Calculated properties

According to HSE06 on r2SCAN+rVV10 geometries, a slab model of the orthorhombic Pca21 HfO2 (011) surface (free-standing, 8 cation layers) (polar axis c, with 1 × (3 O replaced by 2 N) on each face per 37 Å² cell) (remark: this method missed its lab check; the k-mesh can miss a band edge) has a bulk-referenced ionization potential of the positively polarized surface of 6.44 eV and an IP (bulk VBM, P⁻ surface) of 7.69 eV.